1. SiH3CH3 on Ni-terminated δ-Ni2Si(100) (b < a < c setting) with 5.7 Cl nm⁻² preadsorbed, simulation cell of 1.05 nm² in the surface plane: rev-vdW-DF2 adsorbate net charge from Bader charge analysis 0.17 e, ΔΦ_ads -0.53 eV, highest harmonic vibrational frequency of the adsorbate 3049 cm⁻¹
2. the reaction Rh(acac)(cod)* + H* → Rh(cod)* + Hacac* on Rh(211) precovered with 11.2 H per nm², 1.78 nm² cell, Hacac: acetylacetone (enol), acac: acetylacetonate, cod: 1,5-cyclooctadiene: optB88-vdW//rev-vdW-DF2 (remark: the same calculation in rev-vdW-DF2 missed its lab check on clean surfaces' barriers; the barrier may be too high, as the path starts above the reactants' lowest state; the barrier may be too low, as DFT didn't follow the whole path; DFT didn't follow the whole path) transition-state energy relative to the separately adsorbed reactants 1.05 eV
3. zinc blende Al0.67Sc0.33N with C on 4.17% of the anion sites and O on 4.17% of the anion sites, stress-free, one quasi-random Al32Sc16C2N44O2 cell: LDA (remark: not checked against measurements) energy difference from the wurtzite phase, E − E_wurtzite 122.3 meV per formula unit
4. a-InGaZnO (In:Ga:Zn = 4:2:3), Zn atom (bonded to 4 O; 3.87 Å from the defect) at an O vacancy holding one H (charge -1; as H on metal; the missing O was bonded to 2 In and 2 Zn; nearest metals In at 1.7 Å, In at 2.1 Å, Zn at 2.3 Å, Zn at 2.3 Å and In at 3.2 Å): r2SCAN (remark: such values missed their lab check; a learned potential made the glass; metals trap two of the electrons, and in HSE06 such forms are almost never as stable as charge +1) C_Q(⁶⁷Zn) 22.7 MHz, quadrupolar asymmetry parameter ηQ 0.60
5. diffusion of the interstitial N along the coincidence interface of NiAl(110) with Ru(0001), coincidence lattice with 8:15 surface cells, θ = 30°, ε(Ru) = -0.2%, -2.2%: r2SCAN (remark: this method missed its lab check; an idealized interface) point-defect segregation energy from bulk NiAl (negative if exothermic) -1.04 eV
6. amorphous gallium-zinc oxide (1:2 Ga:Zn), O atom (neighbours Ga at 1.83 Å (which has 4 O), Zn at 1.93 Å (3 O), Zn at 2.05 Å (4 O); 3.37 Å from the defect) at an O vacancy with one H 2.9 Å away (charge 0; as H on metal; the missing O was bonded to 1 Ga and 3 Zn; the metals nearest to the vacant site are Zn at 1.7 Å, Zn at 1.9 Å, Ga at 3.4 Å, Zn at 3.4 Å and Ga at 3.6 Å): LAK on r²SCAN geometries (remark: not checked against measurements; a learned potential made the glass; this form is never the stable one in HSE06) isotropic ¹⁷O hyperfine constant a_iso -33.2 MHz, smallest-magnitude principal value of the ¹⁷O hyperfine tensor -27.1 MHz, ¹⁷O hyperfine coupling Ayy (intermediate-magnitude principal value) -27.2 MHz, ¹⁷O hyperfine coupling Azz (largest-magnitude principal value) -45.5 MHz
7. 4H-SiC (space group P63mc), complex of a vanadium-on-silicon substitution and a chlorine-on-carbon substitution, most stable configuration of each charge state: DD-r²SCAN (remark: not checked against measurements) lowest eigenvalue of the elastic dipole tensor in charge state +3, with the Fermi level at the VBM (positive for lattice expansion) -0.1 eV, intermediate principal double-force moment of the defect (elastic dipole, positive = expansive), charge +3, Fermi level at the top of the valence band 27.4 eV, largest principal value of the elastic dipole tensor in charge state +3 with the Fermi level at the VBM (positive for lattice expansion) 28.0 eV
8. α-cristobalite SiO2(101) with 4.9 single silanols per nm², band of the torsion of OH bonded to Si (mixed with the Si-O stretch of OH bonded to Hf and Si; one mode per cell) at the reacting site after the step O-HfCl2(OH)* + H2O → O-HfCl(OH)2* + HCl (earlier: HfCl4 binds at O-H and loses Cl as HCl, then H2O replaces the grafted group's Cl with OH, releasing HCl), 1.6 nm² cell: r²SCAN+rVV10 (remark: not checked against measurements; the product may have lower forms) IR intensity per cell with the field normal to the surface 22 km/mol
9. hydroxylated (0001) surface of α-Al2O3 at a bridging OH coverage of 15.3 nm⁻², band of the skeletal bend at CH bonded to two C (mixed with the C-C stretch of CH bonded to two C; skeletal bend at C bonded to two C and Si; the 2nd highest in wavenumber of 4 such; one mode per cell) at the reacting site after the step O-H* + SiPh(OMe)3 → O-SiPh(OMe)2* + MeOH, lateral cell size 1.4 nm²: rev-vdW-DF2 (remark: such values missed their lab check in r2SCAN+rVV10; the product may have lower forms) harmonic normal-mode frequency 991 cm⁻¹
10. HfO2 (space group Pca21), C on O's site next to Y on Hf's site, charge 0, at a 4-fold site of O, C1 symmetry: HSE06 at r²SCAN's lattice C–O bond length at the defect 1.440 angstrom
11. hydroxylated β-Ga2O3(010), with 5.8 terminal OH and 5.8 bridging OH per nm², Hf atom (in C8H26HfN4; bonded to 4 N, and to 2 O of the surface) of reacted Hf(NMe2)4 (turned into C8H26HfN4 (with H2 from the slab, on O)), coverage 0.73 per nm²: PBEsol ΔSCF on r²SCAN+rVV10 geometries (remark: not checked against measurements; other products may be lower; less sure for a transition metal in a compound) ΔBE(Hf 4f7/2) vs. Hf bound to 4 N in Hf(NMe2)4(g) 1.09 eV
12. N substituting for O near the a-HfO2/a-InGaZn4O7 interface, a-InGaZn4O7 side, 1.9 Å from interface 2, local coordination 1 Ga + 1 In + 2 Zn: HSE06 (remark: one site in one model) net magnetic moment (spin only) in charge state +2 1 Bohr magnetons, minimum bond length at the N atom (N–O bond), charge state +2 1.374 angstrom, IAO charge on the nitrogen atom (q = +2) -0.48 e, Hirshfeld spin population of the most spin-polarized atom, N, charge state +2 0.64 Bohr magnetons
13. outward diffusion of P at the Al-terminated Al3Ta(110) surface, 1.4 P atoms/nm², from its most stable site 2.15 to 5 Å deep to that on the surface: RPBE on rescaled rev-vdW-DF2 geometries (remark: not checked against measurements; metastable, as a structure with a displaced host atom lies over 1 eV lower; the saddle leads to a state with a displaced host atom; not the effective barrier, as the route passes a lower minimum that would trap the atom) transition-state energy relative to the initial state, excluding zero-point energy 0.32 eV
14. diamond cubic Si (space group Fd-3m), Se on Si's site next to Zn on Si's site, charge +1, spin 1/2, about Cs symmetry, nucleus: Zn with 3 Si at 2.33 to 2.40 Å and 1 Se at 2.62 Å, part of the defect, 2.4 Å from the atom with the most spin: r²SCAN on HSE06 geometries (remark: probably depends on the cell's size; the sign means little, as η is near 1) CQ(⁶⁷Zn) -35.9 MHz
15. Ta2AlC (space group P63/mmc), K_Ta defect: RPBE on r²SCAN geometries (remark: not checked against measurements) defect formation energy of dissolved K, chemical potentials fixed by bulk K and bulk Ta 5.86 eV
16. WO3 (space group P21/c), interstitial Mn, in the growth that favours it most, with chemical potentials relative to the elements of -2.4 eV for Mn: r²SCAN with HSE06 band edges (remark: a lower state may be missing; not checked against measurements) defect formation energy at the valence band maximum (q = +6) -9.65 eV, defect formation energy at the valence band maximum (q = +4) -8.76 eV, defect formation energy at the valence band maximum (q = +3) -6.99 eV, defect formation energy at the valence band maximum (q = +2) -5.17 eV, formation energy ΔEf with the Fermi level at the center of the bandgap -2.55 eV
17. Cu_6 cluster on the clean InP(110) surface, lowest-energy isomer identified, without surface reaction: r²SCAN+rVV10 (remark: this method missed its lab check; an atom lies within the surface; may include a change of the surface itself; includes the cost of raising sunken adatoms to the surface; includes a change of depth between the clusters; the intact adatom is only metastable; rests on an intact structure that is metastable against reacting with the surface; the flat form isn't level) E_(N−1) + E1 − EN (adsorbed clusters and isolated adatom) 0.74 eV
18. initially bare Cu(111), then modified (added N: 6.1 per nm²), recoil ejection of CuN from the surface, kick along the outward normal to the group CuN as a whole with ligands that it shared with its neighbours, which has 5 Cu-Cu, 1 Cu-N and 3 N-Cu bonds to the surface and whose Cu is outermost, 0.66 nm² cell at 0 K: r²SCAN+rVV10 on r²SCAN geometries (remark: the same calculation in r2SCAN missed its lab check on differences between elements' cohesive energies) unrelaxed binding energy of CuN (cost of removal as a neutral unit, all atoms fixed) 7.68 eV
19. Cl_i point defect near the interface of a-HfO2 on a-In3GaZn2O8, 0.3 Å from interface 2 on the a-In3GaZn2O8 side, q = +1: 1 O + 1 Zn neighbours, q = -1: 2 Hf + 1 Zn neighbours: HSE06 (remark: one site in one model; the defect moves or rebonds away from this site) net magnetic moment (spin only) in charge state -1 0.00 Bohr magnetons, minimum bond length at the Cl atom (Cl–Hf bond), charge state -1 2.498 angstrom, IAO charge on the chlorine atom (q = -1) -0.27 e
20. free-standing Hf0.5Zr0.5O2 slab (parent phase: polar orthorhombic Pca21, orientation: (001), cation layers: 6), polar axis along c, alternating Hf/Zr layers, uptake of 1 HF per 26 Å² on each face, face polarity labels taken from the as-cut slab: one-shot HSE06 on r²SCAN+rVV10 orbitals and geometries (remark: not checked against measurements; the film left that phase as it relaxed, and what it became depends on the search) surface excess energy per unit area relative to the parent crystal and gaseous HF at 0 K, averaged over both sides -0.009 J/m^2, total energy referenced to the bulk monoclinic (P21/c) crystal and isolated HF molecules at T = 0 K 64.3 meV per cation
21. InAlP2, P-4m2 phase, with 3.12% of P replaced by S (6.8 × 10^20 cm^-3), ordered alloy supercell, periodic charge-neutral doping, pristine r2SCAN lattice constants, SOC not included: LAK on r²SCAN geometries (remark: not checked against measurements) energy of the conduction-band valley at fractional position 0.21 along the Γ→Z line relative to the conduction-band minimum, undoped host 0.137 eV, doping-induced change in the energy of the electron valley at 0.21 along the Γ→Z line above the conduction band edge -0.006 eV, energy of the conduction valley at R relative to the band edge in the undoped host 0.323 eV, doping-induced change in the R conduction-valley energy relative to the CBM -0.067 eV
22. m-ZrO2, Sn_Zr defect, charge -1, spin 1/2, about C1 symmetry, nucleus: O with 2 Zr at 2.03 to 2.12 Å and 1 Sn at 2.10 Å, 2.1 Å from the atom with the most spin: r²SCAN on HSE06 geometries (remark: this charge is never the stable one) ¹⁷O CQ -2.79 MHz, net spin within the atom's Voronoi cell 0.062 electrons
23. amorphous indium-zinc oxide (1:2 In:Zn), O atom (bonded to 2 In and 2 Zn; 3.46 Å from the defect) at an O vacancy (charge +2; the missing O was bonded to 2 In and 2 Zn; nearest metals Zn at 1.7 Å, In at 2.2 Å, In at 2.3 Å, Zn at 2.9 Å and Zn at 3.2 Å): LAK on r²SCAN geometries (remark: such values missed their lab check; a learned potential made the glass) oxygen-17 quadrupolar coupling C_Q -2.70 MHz
24. clean, distorted cubic TaN(100) surface, Co atom (bonded to 4 C, and to N and 2 Ta of the surface) of intact adsorbed CoCp2, areal coverage of 0.65 per square nanometer: PBEsol ΔSCF on r²SCAN+rVV10 geometries (remark: not checked against measurements; the thin slab distorts; the surface is metastable, as it has a lower form; partly dissociated, with a bond stretched by over 18%; the slab is probably too thin, so it may be 0.4 eV off; less sure for a transition metal in a compound) core-level Co 2p3/2 binding-energy shift (relative to Co bonded to 7 C in gaseous CoCp(CO)2, after adding the adsorbate-free surface's work function) -4.89 eV